DFT results

crystal & system & functional & remark & result \\
\hline
α-quartz SiO2(0001) with 9.7 F per nm² & etch step (*O)2SiF2 + HF(g) + HF(g) → (*O)SiF3 + *OH + HF(g) (HF breaking the Si-O back bond, with a second HF as the proton's relay), 1.44 nm² cell & HSE06-D3(BJ)//r2SCAN+rVV10 & r2SCAN+rVV10 missed its lab check on barriers & activation energy E$_a$ with respect to the adsorbed reactant state 1.08 eV; TS energy relative to isolated reactants 0.58 eV; reverse barrier height measured from the adsorbed product state 0.80 eV \\
otherwise H-saturated Si(110) & reaction GeH3CH3(g) → GeH2CH3* + H* (dissociative adsorption) at two bonded surface atoms (bare Si and bare Si), in-plane supercell area 1.25 nm² & rev-vdW-DF2//r2SCAN+rVV10 & r2SCAN+rVV10 missed its lab check on barriers & energy barrier measured from the adsorbed state 0.44 eV; E$_{TS}$ relative to separated reactants -0.08 eV; reverse activation energy 2.15 eV; energetic span of the reaction path (largest rise from any state to a later one) 0.44 eV \\